Simulation summary

- non-crystalline InGaZnO₄ formed by cooling at 270 kelvin per picosecond, Zn atom (bonded to 5 O; 3.86 Å from the defect) at an O vacancy holding two H (charge +2; as one H on metal and a hydroxyl; the missing O was bonded to 2 In and 2 Ga; nearest metals Ga at 1.8 Å, In at 2.0 Å, Ga at 2.4 Å, In at 2.6 Å and In at 3.7 Å): DFT (r2SCAN) (remark: not checked against measurements; a learned potential made the glass; without the cell's charged background, about 0.2 eV higher per unit of positive charge; with the core hole its sign may differ) initial-state Zn 1s binding energy relative to the average for zinc in the defect-free film 0.28 eV, initial-state zinc 1s core-electron binding energy minus that of the same atom without the defect 0.39 eV